Calculated properties

Compound & Space group & System & Method & Remark & Result \\
\hline
zircon-type ZrSiO₄ & - & cobalt at an interstitial site & DFT (r2SCAN) & this charge state isn't settled & distance between Co and its nearest neighbor O in the +2 charge state 1.95 Å \\
thermal ALD of NiAl on Al/Ni-terminated NiAl(110) from Ni(tmeda)Cl2, then Al(CH3CH(CH2)CH3)3 & - & doses: 10 Pa for 2 s then 100 Pa for 10 s, with 5 s purges, tmeda: tetramethylethylenediamine & a mean-field microkinetic model on RPBE//rev-vdW-DF2 (worse than guessing on published processes) & this model missed its lab check; the model has no sink for the precursor's carbon, so any that stays limits growth; the precursor may be bound too weakly, as this method favours another spin; no growth of NiAl, with solid C favoured; that may be false, as this functional puts deposition too far uphill; not yet steady & net number of Al atoms deposited per unit area per cycle at 400 °C -0.012 atoms/nm²; net number of Ni atoms deposited per unit area per cycle at 400 °C 0.018 atoms/nm² \\
the 180° domain wall on (010) in polar orthorhombic (Pca21) HfO2 & - & with the tetragonal pattern kept and the polar layers shifted by half a cell, strained across the polar axis by +3% along a and 0% along b & HSE06 on r2SCAN+rVV10 geometries & not checked against measurements & domain wall energy 193.1 mJ/m² \\
Ge(SiH₃)₂(OH)-SiH₃ + OH⁻ + N(CH₃)₄⁺ reaction (aqueous, Ge-Si cleavage, SiGe cluster model) & - & 3 further explicit waters, etchant at 1 mol/L, its parts already together, associative path & r2SCAN-D4/SMD//B3LYP-D4 & this method missed its lab check; no saddle was found, so a constrained structure stands in for it & ΔG(isolated reactants → transition state 2) for cleavage of the Ge–Si bond at 25 °C 87.7 kJ/mol \\
cubic indium sesquioxide & - & fluorine at an interstitial site adjacent to a zinc substitutional on indium, charge -1, spin 1/2, on the In site with 6 O at a mean 2.18 Å, about C1 symmetry, nucleus: O with 3 In at 2.11 to 2.17 Å and 1 Zn at 2.28 Å, 2.63 Å from the atom with the most spin & r2SCAN on HSE06 geometries & - & Voronoi spin population of the atom 0.103 electrons \\
W substituting for Al at the coincidence interface of NiAl(110) with N-terminated wurtzite AlN(000-1) & - & substituting on the most open Al site, one solute atom per 0.93 nm², matched at 8:11 surface cells, rotated by 12.4°, AlN strained by 3.7% and -2.7% & DFT (r2SCAN) & not checked against measurements; an idealized interface, with no sites tried inside the AlN & ΔE_seg from a substitutional site in bulk NiAl (negative = attractive) 0.28 eV \\
SiH₂I₂ adsorbed on (111)-oriented, Ni/Si-terminated NiSi after prior adsorption of 8.6 CO per nm² & - & 1.16 nm² cell & rev-vdW-DF2 & the surface itself rearranges; it may split as it lands & adsorbate net charge from Bader charge analysis 0.08 e; Δφ on adsorption -0.32 eV; top harmonic vibrational frequency of the adsorbed species 2202 cm⁻¹ \\
surface reaction SiCl₄(ads) → SiCl₃(ads) + Cl(ads) on Co/Si-terminated CoSi(100) with 13.7 Si adatoms per nm² & - & 1.17 nm² cell & RPBE//rev-vdW-DF2 & the saddle is mainly another motion than the bond's breaking; the reactant is unbound in this method, so this means little & activation barrier relative to the adsorbed reactant 0.92 eV \\
SiH3Cl adsorbed on Si-terminated CoSi2(111) precovered with 1.8 PF3 per nm² & - & 1.12 nm² cell & optB88-vdW//rev-vdW-DF2 & the same calculation in rev-vdW-DF2 missed its lab check on clean surfaces & binding energy to the surface (negative if bound) -0.44 eV; ΔE_ads relative to the clean surface (positive = weaker adsorption) -0.08 eV \\
gaseous AlCl2(OSiMe3) & - & name: dichloro(trimethylsiloxo)aluminium & binary-encounter-Bethe (BEB) theory on G0W0 levels//ωB97X-D3(BJ) & this method missed its lab check & maximum total electron-impact ionization cross section 23.2 Å² \\
corundum (aluminium oxide) & - & gallium substitutional on aluminum adjacent to a carbon substitutional on aluminum, charge 0, spin 1/2, about C1 symmetry, nucleus: Al with 6 O at 1.75 to 2.17 Å, 3.15 Å from the atom with the most spin, mean of 2 alike & PBEsol on HSE06 geometries & this charge is never the stable one; the isotropic part lacks core polarization & ²⁷Al Fermi contact coupling A_iso 20.0 MHz; axial part b of the aluminum-27 hyperfine interaction (A∥ = A_iso + 2b) 1.54 MHz \\
amorphous In-Ga-Zn-O (In:Ga:Zn = 1:4:1) & - & O atom (bonded to 4 Ga; 3.67 Å from the defect) at interstitial H (charge -1; as a hydroxyl; nearest metals Zn at 2.3 Å, Ga at 2.3 Å, In at 2.5 Å, Ga at 2.8 Å and Ga at 3.0 Å) & HSE06 on r2SCAN geometries & such values missed their lab check; a learned potential made the glass; metals trap two of the electrons, and in HSE06 such forms are almost never as stable as charge +1 & ¹⁷O quadrupole coupling constant (C_Q) 2.13 MHz \\
substitutional C on an O site near the amorphous SiO₂/amorphous InGaZnO₄ interface & - & 4.0 Å into the amorphous InGaZnO4 from interface 1 & hybrid DFT (HSE06) & one site in one model; shallow levels aren't counted; includes a wider rearrangement of the stack & energetically favored charge state with the Fermi level at the top of the valence band of amorphous InGaZnO₄ 6 e; defect charge state with the Fermi level at the conduction band edge of amorphous InGaZnO₄ 4 e \\
freestanding (011)-oriented monoclinic Hf₀.₅Zr₀.₅O₂ (P21/c) thin film with a thickness of 8 cation layers & - & Hf and Zr in alternate planes, with 1 × (O replaced by 2 Cl) on each face per 38 Å² cell & r2SCAN+rVV10 & not checked against measurements & average bond length d_avg in cation layer 7 counted from the side where the vacuum level is higher 2.127 Å; average bond length d_avg in cation layer 8 counted from the side where the vacuum level is higher 2.174 Å \\
SiH₃SiH₂SiH₂ adsorbed on the O-precovered (12.9 nm⁻²), Si-terminated (112) surface of tetragonal WSi₂ & - & 1.24 nm² cell & RPBE//rev-vdW-DF2 & the same calculation in rev-vdW-DF2 missed its lab check on clean surfaces; the surface itself rearranges; may include a further rebuilding of the surface & formation energy relative to SiH₄(g) and H₂(g) 0.81 eV; ΔE_ads relative to the clean surface (positive = weaker adsorption) 1.04 eV \\
NbSi2 & P6222 & dissolved Rh, rich limits set by the pure elements or spontaneous vacancies, ignoring other compounds & PBEsol on r2SCAN geometries & not checked against measurements & Nb-rich equilibrium activation enthalpy of interstitial diffusion, with its most stable site as the zero of energy 3.43 eV; Si-rich equilibrium activation enthalpy of interstitial diffusion, with its most stable site as the zero of energy 4.79 eV \\